Simulation summary

Crystal & Symmetry & System & Functional & Remark & Result \\
\hline
GeSi5N8 & R-3m & Ce substituting for Si (4-fold site), 1 in 20 & PBE & - & lattice parameter a 5.624 Å; c 13.87 Å; average of the 4 shortest interatomic distances from the doping site 2.125 Å; ΔV$_{atom}$/V$_{atom}$ 3.636 % \\
ordered Ta$_{0.5}$Nb$_{0.5}$Al$_{3}$ & #12 & - & PBEsol & - & E$_{form}$ -0.38 eV atom⁻¹ \\
KBa$_{4}$Sb$_{3}$O & #140 & neutral barium interstitial, vs. pure elements, 36 atoms/cell & PBE & - & E$_{f}$ 1.44 eV \\
BaSr2Nb3O9 & P-3m1 & - & LDA & doubtful: it includes the strain energy of another functional's geometry & E$_{form}$ -3.18 eV atom⁻¹ \\
antifluorite dipotassium selenide & - & (111) facet, film thickness 12.9 Å & HSE06@PBE & - & conduction band minimum below the vacuum level 1.08 eV \\
CrZnTe2 & R-3m & (11-20) surface, 7.9 Å film & PET-OMat-S (machine-learned potential) & not the ground state & surface energy 0.40 J/m2 \\
indium monoantimonide (InSb) & - & slab cut parallel to the (100) plane, thickness ≈ 12 Å, As substituted for the outermost Sb & PBE & - & average DOS within approximately ±0.2 eV of the Fermi level 0.424 states/eV per atom \\
In4GaAlP6 & Pm & neutral H interstitial, 24-atom cell & PBE & - & maximum host-atom displacement 0.478 Å \\
LuScSiGeO$_{7}$ & #1 & - & HSE06 & doubtful: it includes the strain energy of another functional's geometry & energy of mixing ΔE$_{mix}$ (reference states: LuScSi$_{2}$O$_{7}$ and LuScGe$_{2}$O$_{7}$, both in space group C2) 5.814 meV/atom \\
In$_{2}$BP$_{2}$As & #119 & (100) facet, film thickness 5.7 Å & PBEsol & - & surface energy 0.61 J/m2 \\
Li$_{2}$AgSn$_{2}$ & #141 & - & WC & - & average DOS within approximately ±0.2 eV of the Fermi level 0.244 states/eV per atom \\
TiTaVMoSi$_{8}$ & #25 & - & PBE & - & mean atomic volume 14.2 Å3/atom \\